[r²SCAN on HSE06 geometries] diamond-cubic Ge (space group Fd-3m), S on Ge's site next to Si on Ge's site, at the measured lattice, charge +1, spin 1/2, about Cs symmetry, nucleus: Ge with 3 Ge at 2.42 Å, with the most spin (remark: the isotropic part lacks core polarization): isotropic ⁷³Ge hyperfine constant = -158 MHz, ⁷³Ge axial hyperfine parameter b (defined by A∥ = a + 2b) = -23.3 MHz
[PBEsol on HSE06 geometries] rutile germanium dioxide (space group P4_2/mnm), As_{Ge}–N_{O}, charge +1, spin 1/2, about Cs symmetry, nucleus: Ge with 5 O at 1.86 to 1.88 Å and 1 N at 1.97 Å, 1.97 Å from the atom with the most spin (remark: the isotropic part lacks core polarization): isotropic ⁷³Ge hyperfine constant = 10.7 MHz, ⁷³Ge axial hyperfine parameter b (defined by A∥ = a + 2b) = 0.29 MHz